Relaxed structures from a DFT study of HBr adsorbed on Si(111), with one OH on each top Si atom

They can include metastable forms and reference structures, such as a clean host or a free molecule. Learned potentials proposed many of the starting structures, and made any amorphous part.

A slab (BrH19O9Si54), relaxed in r2SCAN+rVV10 with the first 27 atoms held:
83
Lattice="11.531 0 0 -5.7655 9.9862 0 0 0 28" pbc="T T F"
H 1.922 1.11 5
H 5.765 1.11 5
H 9.609 1.11 5
H 0 4.439 5
H 3.844 4.439 5
H 7.687 4.439 5
H -1.922 7.768 5
H 1.922 7.768 5
H 5.765 7.768 5
Si 1.922 1.11 6.495
Si 5.766 1.11 6.495
Si 9.609 1.11 6.495
Si 0 4.438 6.495
Si 3.844 4.438 6.495
Si 7.687 4.438 6.495
Si -1.922 7.767 6.495
Si 1.922 7.767 6.495
Si 5.766 7.767 6.495
Si 0 0 7.28
Si 3.844 0 7.28
Si 7.687 0 7.28
Si -1.922 3.329 7.28
Si 1.922 3.329 7.28
Si 5.766 3.329 7.28
Si -3.844 6.657 7.28
Si 0 6.657 7.28
Si 3.844 6.657 7.28
Si 3.828 0.01 9.613
Si 7.695 0.006 9.618
Si -1.919 3.336 9.627
Si 1.939 3.344 9.643
Si 5.765 3.332 9.632
Si 0.002 6.631 9.631
Si 7.687 6.647 9.634
Si 3.835 6.653 9.644
Si -5.762 9.982 9.616
Si -0.01 8.871 10.319
Si 0.011 2.218 10.37
Si 3.856 2.214 10.436
Si 7.691 2.223 10.405
Si -1.924 5.545 10.449
Si 5.76 5.548 10.434
Si -3.846 8.87 10.401
Si 3.849 8.88 10.409
Si 1.921 5.555 10.499
Si -0.062 8.859 12.633
Si 0.027 2.2 12.699
Si -3.858 8.857 12.748
Si 3.86 2.197 12.801
Si 7.706 2.206 12.754
Si -1.928 5.518 12.819
Si 5.746 5.528 12.793
Si 3.863 8.89 12.765
Si 1.908 5.534 12.907
Si 1.877 7.84 13.425
Si 5.807 1.04 13.496
Si 1.923 1.078 13.533
Si 9.648 1.125 13.534
Si -1.938 7.752 13.532
Si -0.025 4.358 13.598
Si 3.854 4.397 13.63
Si 7.662 4.405 13.569
Si 5.763 7.743 13.558
O 5.957 0.674 15.142
O 1.888 0.936 15.194
O 9.71 1.088 15.195
O -0.091 4.01 15.214
O 7.625 4.221 15.22
O 5.783 7.654 15.217
O -1.874 7.753 15.192
O 1.732 8.204 15.153
O 3.914 4.191 15.263
H 1.19 8.992 15.385
H 9.988 1.917 15.607
H -2.095 8.583 15.629
H 6.127 1.422 15.729
H 1.846 1.764 15.686
H 7.456 5.01 15.745
H 5.737 8.489 15.695
H 0.318 4.651 15.836
H 3.398 4.8 15.831
H 1.708 7.401 15.893
Br 1.775 5.94 16.989

A slab (BrH19O9Si54), relaxed in r2SCAN+rVV10 with the first 27 atoms held:
83
Lattice="11.531 0 0 -5.7655 9.9862 0 0 0 28" pbc="T T F"
H 1.922 1.11 5
H 5.765 1.11 5
H 9.609 1.11 5
H 0 4.439 5
H 3.844 4.439 5
H 7.687 4.439 5
H -1.922 7.768 5
H 1.922 7.768 5
H 5.765 7.768 5
Si 1.922 1.11 6.495
Si 5.766 1.11 6.495
Si 9.609 1.11 6.495
Si 0 4.438 6.495
Si 3.844 4.438 6.495
Si 7.687 4.438 6.495
Si -1.922 7.767 6.495
Si 1.922 7.767 6.495
Si 5.766 7.767 6.495
Si 0 0 7.28
Si 3.844 0 7.28
Si 7.687 0 7.28
Si -1.922 3.329 7.28
Si 1.922 3.329 7.28
Si 5.766 3.329 7.28
Si -3.844 6.657 7.28
Si 0 6.657 7.28
Si 3.844 6.657 7.28
Si 0.017 0.011 9.613
Si 7.68 0.007 9.618
Si -1.92 3.333 9.631
Si 1.905 3.344 9.644
Si 5.763 3.337 9.626
Si 3.843 6.631 9.632
Si 7.688 6.647 9.634
Si 0.011 6.654 9.644
Si -1.924 9.982 9.616
Si 3.855 8.871 10.318
Si -0.011 2.215 10.439
Si 3.834 2.217 10.369
Si 7.685 2.224 10.403
Si -1.914 5.549 10.431
Si -3.84 8.87 10.4
Si -0.003 8.881 10.411
Si 5.769 5.545 10.451
Si 1.925 5.555 10.5
Si 3.906 8.86 12.632
Si 3.82 2.2 12.697
Si -3.829 8.857 12.747
Si -0.013 2.199 12.806
Si 7.671 2.208 12.751
Si -1.899 5.53 12.789
Si 5.775 5.518 12.822
Si -0.019 8.892 12.768
Si 1.939 5.535 12.909
Si 1.968 7.842 13.427
Si 9.57 1.041 13.495
Si 1.926 1.078 13.533
Si 5.731 1.127 13.533
Si 5.783 7.753 13.534
Si -0.007 4.401 13.631
Si 3.872 4.356 13.598
Si 7.719 4.407 13.569
Si -1.919 7.743 13.557
O 9.411 0.677 15.141
O 1.967 0.934 15.194
O 5.671 1.095 15.194
O 3.933 4.001 15.214
O 7.762 4.223 15.22
O -1.944 7.65 15.216
O 5.72 7.758 15.193
O 2.119 8.208 15.153
O -0.078 4.206 15.265
H 2.66 8.997 15.384
H 5.395 1.925 15.604
H 5.954 8.584 15.629
H 9.235 1.424 15.726
H 2.037 1.76 15.686
H 7.963 5.007 15.741
H -1.899 8.484 15.696
H 3.532 4.646 15.837
H 0.448 4.806 15.831
H 2.144 7.406 15.894
Br 2.078 5.941 16.986

A slab (BrH19O9Si54), relaxed in r2SCAN+rVV10 with the first 27 atoms held:
83
Lattice="11.531 0 0 -5.7655 9.9862 0 0 0 28" pbc="T T F"
H 1.922 1.11 5
H 5.765 1.11 5
H 9.609 1.11 5
H 0 4.439 5
H 3.844 4.439 5
H 7.687 4.439 5
H -1.922 7.768 5
H 1.922 7.768 5
H 5.765 7.768 5
Si 1.922 1.11 6.495
Si 5.766 1.11 6.495
Si 9.609 1.11 6.495
Si 0 4.438 6.495
Si 3.844 4.438 6.495
Si 7.687 4.438 6.495
Si -1.922 7.767 6.495
Si 1.922 7.767 6.495
Si 5.766 7.767 6.495
Si 0 0 7.28
Si 3.844 0 7.28
Si 7.687 0 7.28
Si -1.922 3.329 7.28
Si 1.922 3.329 7.28
Si 5.766 3.329 7.28
Si -3.844 6.657 7.28
Si 0 6.657 7.28
Si 3.844 6.657 7.28
Si -0.001 0.004 9.625
Si -1.92 3.332 9.628
Si 1.92 3.332 9.628
Si 5.764 3.338 9.631
Si 0 6.655 9.633
Si 3.847 6.655 9.633
Si 7.685 6.653 9.632
Si -1.916 9.985 9.622
Si 1.919 9.984 9.623
Si 0 2.221 10.416
Si 3.843 2.217 10.398
Si 7.687 2.218 10.394
Si -1.923 5.548 10.425
Si 1.925 5.548 10.423
Si 5.766 5.552 10.448
Si -3.84 8.878 10.393
Si 0.002 8.875 10.418
Si 3.843 8.878 10.403
Si 3.844 2.186 12.743
Si 7.683 2.188 12.738
Si -3.833 8.851 12.736
Si -0.002 2.193 12.772
Si -1.924 5.519 12.785
Si 1.927 5.519 12.781
Si 5.766 5.529 12.823
Si 0.003 8.847 12.774
Si 3.84 8.853 12.752
Si 1.925 1.071 13.527
Si 5.765 1.08 13.532
Si 9.599 1.078 13.532
Si -1.924 7.737 13.545
Si 1.929 7.735 13.549
Si 5.774 7.772 13.536
Si 0.003 4.404 13.553
Si 3.841 4.381 13.557
Si 7.692 4.381 13.557
O 1.931 0.929 15.194
O 5.765 1.008 15.2
O 9.573 0.964 15.199
O 3.826 4.162 15.212
O 7.704 4.159 15.213
O 0.008 4.289 15.219
O -1.945 7.647 15.211
O 1.943 7.634 15.214
O 5.798 7.807 15.209
H 5.76 1.869 15.635
H 5.886 8.692 15.585
H 1.966 1.765 15.672
H 9.485 1.805 15.661
H 0.03 5.13 15.688
H -1.976 8.496 15.667
H 2.013 8.477 15.676
H 3.968 4.943 15.761
H 7.573 4.942 15.76
Br 5.738 6.024 17.517
H 5.712 5.047 18.554

A slab (BrH19O9Si54), relaxed in r2SCAN+rVV10 with the first 27 atoms held:
83
Lattice="11.531 0 0 -5.7655 9.9862 0 0 0 28" pbc="T T F"
H 1.922 1.11 5
H 5.765 1.11 5
H 9.609 1.11 5
H 0 4.439 5
H 3.844 4.439 5
H 7.687 4.439 5
H -1.922 7.768 5
H 1.922 7.768 5
H 5.765 7.768 5
Si 1.922 1.11 6.495
Si 5.766 1.11 6.495
Si 9.609 1.11 6.495
Si 0 4.438 6.495
Si 3.844 4.438 6.495
Si 7.687 4.438 6.495
Si -1.922 7.767 6.495
Si 1.922 7.767 6.495
Si 5.766 7.767 6.495
Si 0 0 7.28
Si 3.844 0 7.28
Si 7.687 0 7.28
Si -1.922 3.329 7.28
Si 1.922 3.329 7.28
Si 5.766 3.329 7.28
Si -3.844 6.657 7.28
Si 0 6.657 7.28
Si 3.844 6.657 7.28
Si 7.694 0.001 9.643
Si 1.939 3.334 9.608
Si 5.769 3.331 9.631
Si 9.594 3.33 9.627
Si -0.004 6.662 9.623
Si 3.834 6.666 9.644
Si 7.678 6.658 9.627
Si -1.91 9.981 9.632
Si 5.764 9.965 9.624
Si 0.012 2.215 10.32
Si 3.849 2.218 10.404
Si 7.681 2.217 10.45
Si 1.906 5.542 10.409
Si 5.756 5.549 10.422
Si -1.926 5.553 10.398
Si -3.835 8.875 10.414
Si 0.013 8.872 10.432
Si 3.845 8.883 10.474
Si 0.068 2.201 12.635
Si -1.945 5.543 12.743
Si 3.856 2.217 12.751
Si 7.656 2.224 12.827
Si 1.889 5.514 12.759
Si 5.735 5.532 12.777
Si -3.817 8.855 12.767
Si 0.034 8.863 12.789
Si 3.856 8.859 12.866
Si 9.668 1.166 13.419
Si 1.951 1.087 13.522
Si -0.054 4.37 13.487
Si -1.887 7.746 13.549
Si 5.726 1.085 13.595
Si 3.804 4.422 13.558
Si 7.671 4.455 13.569
Si 1.926 7.699 13.597
Si 5.81 7.737 13.575
O 9.978 1.448 15.149
O -0.229 4.018 15.132
O 1.901 1.03 15.184
O 5.467 1.095 15.22
O 3.712 4.345 15.214
O 7.725 4.416 15.226
O 1.945 7.402 15.223
O -1.881 7.617 15.21
O 5.888 7.551 15.23
H -1.185 2.336 15.376
H 2.378 1.727 15.648
H -0.436 4.765 15.707
H 3.464 5.169 15.651
H 7.406 5.202 15.683
H -1.692 8.429 15.693
H 6.223 0.878 15.806
H 2.054 8.178 15.814
H 6.055 8.341 15.754
H 9.278 1.056 15.869
Br 8.042 0.148 16.917

A slab (BrH19O9Si54), relaxed in r2SCAN+rVV10 with the first 27 atoms held:
83
Lattice="11.531 0 0 -5.7655 9.9862 0 0 0 28" pbc="T T F"
H 1.922 1.11 5
H 5.765 1.11 5
H 9.609 1.11 5
H 0 4.439 5
H 3.844 4.439 5
H 7.687 4.439 5
H -1.922 7.768 5
H 1.922 7.768 5
H 5.765 7.768 5
Si 1.922 1.11 6.495
Si 5.766 1.11 6.495
Si 9.609 1.11 6.495
Si 0 4.438 6.495
Si 3.844 4.438 6.495
Si 7.687 4.438 6.495
Si -1.922 7.767 6.495
Si 1.922 7.767 6.495
Si 5.766 7.767 6.495
Si 0 0 7.28
Si 3.844 0 7.28
Si 7.687 0 7.28
Si -1.922 3.329 7.28
Si 1.922 3.329 7.28
Si 5.766 3.329 7.28
Si -3.844 6.657 7.28
Si 0 6.657 7.28
Si 3.844 6.657 7.28
Si 3.844 0.003 9.629
Si 7.686 0.004 9.627
Si 1.922 3.337 9.631
Si 5.765 3.33 9.629
Si 9.605 3.331 9.626
Si -3.84 6.657 9.631
Si 0.002 6.657 9.632
Si 3.84 6.652 9.63
Si -5.758 9.982 9.62
Si -0.002 2.215 10.386
Si 3.841 2.222 10.414
Si 7.686 2.22 10.419
Si -1.917 5.546 10.422
Si 5.768 5.549 10.413
Si 1.919 5.551 10.443
Si -3.838 8.876 10.419
Si 0.001 8.877 10.412
Si 3.848 8.877 10.389
Si -0.006 2.181 12.726
Si 3.86 8.848 12.732
Si 3.834 2.196 12.768
Si 7.682 2.193 12.776
Si -1.911 5.517 12.78
Si 1.92 5.526 12.814
Si 5.772 5.52 12.766
Si -3.832 8.85 12.775
Si 0.006 8.853 12.764
Si 1.906 1.082 13.537
Si 5.754 1.078 13.545
Si 9.611 1.067 13.522
Si 7.694 4.408 13.55
Si 5.773 7.734 13.536
Si 1.943 7.764 13.538
Si 0 4.369 13.552
Si 3.855 4.405 13.556
Si -1.907 7.732 13.55
O 9.62 0.923 15.189
O 1.857 1.008 15.204
O 5.732 0.957 15.211
O -0.011 4.111 15.201
O 3.885 4.277 15.222
O 7.696 4.31 15.217
O -1.901 7.619 15.215
O 5.752 7.626 15.204
O 2.007 7.778 15.212
H 1.717 1.858 15.639
H 2.204 8.643 15.59
H 5.639 1.793 15.68
H 9.646 1.759 15.668
H 3.961 5.11 15.7
H 7.748 5.157 15.674
H -1.737 8.441 15.69
H 5.798 8.469 15.667
H 0.083 4.883 15.776
Br 0.836 6.446 17.579
H 0.292 5.75 18.696

A slab (BrH19O9Si54), relaxed in r2SCAN+rVV10 with the first 27 atoms held:
83
Lattice="11.531 0 0 -5.7655 9.9862 0 0 0 28" pbc="T T F"
H 1.922 1.11 5
H 5.765 1.11 5
H 9.609 1.11 5
H 0 4.439 5
H 3.844 4.439 5
H 7.687 4.439 5
H -1.922 7.768 5
H 1.922 7.768 5
H 5.765 7.768 5
Si 1.922 1.11 6.495
Si 5.766 1.11 6.495
Si 9.609 1.11 6.495
Si 0 4.438 6.495
Si 3.844 4.438 6.495
Si 7.687 4.438 6.495
Si -1.922 7.767 6.495
Si 1.922 7.767 6.495
Si 5.766 7.767 6.495
Si 0 0 7.28
Si 3.844 0 7.28
Si 7.687 0 7.28
Si -1.922 3.329 7.28
Si 1.922 3.329 7.28
Si 5.766 3.329 7.28
Si -3.844 6.657 7.28
Si 0 6.657 7.28
Si 3.844 6.657 7.28
Si -0.002 0.001 9.629
Si 3.839 0.002 9.626
Si 7.687 0.008 9.631
Si 1.926 3.328 9.632
Si 5.768 3.328 9.632
Si 9.606 3.323 9.63
Si -3.845 6.661 9.627
Si 0.008 6.653 9.62
Si 3.844 6.66 9.628
Si 0.002 2.22 10.414
Si 3.849 2.218 10.423
Si 7.685 2.223 10.443
Si -1.917 5.548 10.388
Si 1.927 5.547 10.419
Si 5.766 5.549 10.411
Si -3.846 8.878 10.419
Si -0.003 8.872 10.387
Si 3.841 8.879 10.414
Si -1.904 5.52 12.73
Si -0.008 8.839 12.727
Si 0.006 2.191 12.767
Si 3.855 2.189 12.781
Si 7.685 2.199 12.814
Si 1.934 5.522 12.776
Si 5.772 5.526 12.763
Si -3.85 8.85 12.775
Si 3.833 8.854 12.768
Si 1.929 1.079 13.55
Si 0.008 4.405 13.536
Si 7.71 4.436 13.537
Si -1.923 7.724 13.521
Si 1.905 7.74 13.538
Si 5.752 7.736 13.544
Si 5.766 1.041 13.553
Si 9.62 1.077 13.556
Si 3.86 4.404 13.551
O 5.76 0.783 15.201
O 9.649 0.948 15.222
O 1.931 0.978 15.217
O -0.013 4.298 15.204
O 3.869 4.292 15.216
O 7.774 4.452 15.21
O -1.92 7.576 15.189
O 5.728 7.615 15.21
O 1.852 7.668 15.205
H 7.987 5.315 15.587
H 1.696 8.516 15.637
H 1.983 1.824 15.676
H 9.723 1.781 15.7
H 0.044 5.141 15.667
H 4.045 5.112 15.69
H -1.916 8.411 15.67
H 5.62 8.45 15.679
H 5.864 1.554 15.777
Br 6.636 3.105 17.582
H 6.113 2.395 18.7

A slab (BrH19O9Si54), relaxed in r2SCAN+rVV10 with the first 27 atoms held:
83
Lattice="11.531 0 0 -5.7655 9.9862 0 0 0 28" pbc="T T F"
H 1.922 1.11 5
H 5.765 1.11 5
H 9.609 1.11 5
H 0 4.439 5
H 3.844 4.439 5
H 7.687 4.439 5
H -1.922 7.768 5
H 1.922 7.768 5
H 5.765 7.768 5
Si 1.922 1.11 6.495
Si 5.766 1.11 6.495
Si 9.609 1.11 6.495
Si 0 4.438 6.495
Si 3.844 4.438 6.495
Si 7.687 4.438 6.495
Si -1.922 7.767 6.495
Si 1.922 7.767 6.495
Si 5.766 7.767 6.495
Si 0 0 7.28
Si 3.844 0 7.28
Si 7.687 0 7.28
Si -1.922 3.329 7.28
Si 1.922 3.329 7.28
Si 5.766 3.329 7.28
Si -3.844 6.657 7.28
Si 0 6.657 7.28
Si 3.844 6.657 7.28
Si 3.84 0.005 9.623
Si 7.678 0.009 9.644
Si 11.522 0.001 9.627
Si 1.934 3.324 9.632
Si 5.773 3.33 9.643
Si 9.608 3.308 9.624
Si 0.017 6.663 9.608
Si 3.848 6.66 9.631
Si 7.672 6.659 9.627
Si -1.91 5.544 10.32
Si 0.009 2.218 10.414
Si 3.857 2.215 10.432
Si 1.927 5.547 10.405
Si -3.848 8.882 10.398
Si -0.016 8.87 10.408
Si 3.834 8.878 10.422
Si 7.689 2.226 10.473
Si 5.759 5.546 10.45
Si -1.854 5.529 12.635
Si -3.867 8.872 12.744
Si 0.027 2.197 12.766
Si 3.878 2.206 12.789
Si 1.934 5.546 12.752
Si 5.734 5.553 12.827
Si -0.032 8.843 12.757
Si 3.813 8.861 12.776
Si 7.7 2.202 12.866
Si 7.746 4.495 13.419
Si 1.956 1.09 13.549
Si 0.029 4.415 13.522
Si -1.975 7.699 13.487
Si 5.77 1.041 13.597
Si 9.654 1.079 13.575
Si 3.804 4.413 13.595
Si 1.882 7.751 13.558
Si 5.749 7.784 13.569
O 8.056 4.777 15.15
O -2.146 7.348 15.132
O 5.79 0.743 15.222
O 9.731 0.894 15.229
O 1.962 0.965 15.21
O -0.02 4.356 15.184
O 3.545 4.423 15.222
O 1.789 7.679 15.214
O 5.802 7.745 15.226
H -3.106 5.663 15.377
H 0.461 5.049 15.649
H 1.539 8.504 15.648
H 2.151 1.778 15.691
H -2.346 8.095 15.708
H 5.486 8.532 15.683
H 5.899 1.519 15.813
H 9.898 1.683 15.754
H 4.302 4.205 15.807
H 7.357 4.384 15.869
Br 6.122 3.474 16.917

A slab (BrH19O9Si54), relaxed in r2SCAN+rVV10 with the first 27 atoms held:
83
Lattice="11.531 0 0 -5.7655 9.9862 0 0 0 28" pbc="T T F"
H 1.922 1.11 5
H 5.765 1.11 5
H 9.609 1.11 5
H 0 4.439 5
H 3.844 4.439 5
H 7.687 4.439 5
H -1.922 7.768 5
H 1.922 7.768 5
H 5.765 7.768 5
Si 1.922 1.11 6.495
Si 5.766 1.11 6.495
Si 9.609 1.11 6.495
Si 0 4.438 6.495
Si 3.844 4.438 6.495
Si 7.687 4.438 6.495
Si -1.922 7.767 6.495
Si 1.922 7.767 6.495
Si 5.766 7.767 6.495
Si 0 0 7.28
Si 3.844 0 7.28
Si 7.687 0 7.28
Si -1.922 3.329 7.28
Si 1.922 3.329 7.28
Si 5.766 3.329 7.28
Si -3.844 6.657 7.28
Si 0 6.657 7.28
Si 3.844 6.657 7.28
Si 3.836 0.007 9.618
Si 7.704 0.01 9.613
Si 1.92 3.336 9.626
Si 5.767 3.332 9.631
Si 9.593 3.344 9.643
Si -0.001 6.631 9.632
Si 3.844 6.647 9.634
Si -3.833 6.653 9.644
Si 5.764 9.982 9.616
Si 0.012 8.871 10.318
Si -0.009 2.217 10.37
Si 3.842 2.224 10.404
Si 7.677 2.215 10.438
Si 5.773 5.549 10.431
Si -3.846 8.88 10.411
Si 3.847 8.87 10.4
Si 1.926 5.545 10.451
Si -1.919 5.555 10.5
Si 0.063 8.86 12.632
Si -0.024 2.199 12.698
Si 3.859 8.857 12.747
Si 3.829 2.208 12.752
Si 7.675 2.198 12.804
Si 1.932 5.518 12.822
Si 5.788 5.529 12.789
Si -3.862 8.891 12.768
Si -1.904 5.534 12.908
Si -1.875 7.841 13.427
Si 5.728 1.041 13.495
Si 1.889 1.127 13.534
Si 9.613 1.078 13.533
Si 1.94 7.753 13.533
Si 0.029 4.357 13.598
Si 3.876 4.407 13.569
Si 7.68 4.4 13.63
Si 5.768 7.743 13.557
O 5.574 0.675 15.141
O 9.651 0.933 15.194
O 1.829 1.092 15.195
O 0.09 4.004 15.215
O 3.918 4.224 15.22
O 5.743 7.649 15.216
O 1.875 7.758 15.192
O -1.724 8.206 15.153
O 7.61 4.203 15.264
H -1.181 8.994 15.384
H 1.558 1.923 15.606
H 2.104 8.587 15.628
H 5.405 1.423 15.727
H 9.714 1.759 15.687
H 4.117 5.009 15.741
H 5.786 8.483 15.697
H -0.314 4.648 15.836
H 8.135 4.804 15.831
H -1.7 7.404 15.894
Br -1.77 5.94 16.988

A slab (BrH19O9Si54), relaxed in r2SCAN+rVV10 with the first 27 atoms held:
83
Lattice="11.531 0 0 -5.7655 9.9862 0 0 0 28" pbc="T T F"
H 1.922 1.11 5
H 5.765 1.11 5
H 9.609 1.11 5
H 0 4.439 5
H 3.844 4.439 5
H 7.687 4.439 5
H -1.922 7.768 5
H 1.922 7.768 5
H 5.765 7.768 5
Si 1.922 1.11 6.495
Si 5.766 1.11 6.495
Si 9.609 1.11 6.495
Si 0 4.438 6.495
Si 3.844 4.438 6.495
Si 7.687 4.438 6.495
Si -1.922 7.767 6.495
Si 1.922 7.767 6.495
Si 5.766 7.767 6.495
Si 0 0 7.28
Si 3.844 0 7.28
Si 7.687 0 7.28
Si -1.922 3.329 7.28
Si 1.922 3.329 7.28
Si 5.766 3.329 7.28
Si -3.844 6.657 7.28
Si 0 6.657 7.28
Si 3.844 6.657 7.28
Si 3.86 0.01 9.613
Si 11.523 0.006 9.618
Si -1.925 3.335 9.626
Si 1.923 3.333 9.631
Si 5.749 3.343 9.644
Si 0.001 6.647 9.634
Si 7.686 6.631 9.631
Si 3.854 6.653 9.644
Si 1.919 9.982 9.616
Si -3.832 8.871 10.317
Si -0.002 2.224 10.403
Si 3.833 2.214 10.437
Si 7.678 2.217 10.372
Si -1.918 5.544 10.449
Si 1.929 5.548 10.433
Si 0.003 8.87 10.4
Si 3.841 8.88 10.41
Si 5.768 5.554 10.5
Si -3.781 8.859 12.631
Si 7.662 2.199 12.701
Si 0.015 8.857 12.747
Si -0.017 2.207 12.752
Si 3.829 2.198 12.802
Si -1.912 5.518 12.819
Si 1.944 5.529 12.792
Si 3.825 8.89 12.767
Si 5.783 5.533 12.907
Si 5.813 7.84 13.426
Si 1.883 1.04 13.494
Si 5.765 1.077 13.533
Si 9.575 1.125 13.534
Si -1.904 7.753 13.532
Si 0.03 4.405 13.569
Si 3.837 4.399 13.63
Si 7.717 4.357 13.598
Si 1.925 7.743 13.558
O 1.728 0.674 15.139
O 5.795 0.931 15.195
O 9.518 1.086 15.195
O 7.782 4.01 15.215
O 0.066 4.219 15.219
O 1.902 7.654 15.217
O -1.969 7.757 15.191
O 5.965 8.205 15.152
O 3.773 4.197 15.264
H -5.024 8.994 15.383
H 9.249 1.917 15.609
H -1.738 8.585 15.626
H 1.555 1.42 15.726
H 5.838 1.757 15.689
H 0.243 5.007 15.745
H 1.954 8.488 15.696
H 7.375 4.653 15.836
H 4.293 4.803 15.831
H 5.988 7.403 15.895
Br 5.917 5.942 16.989
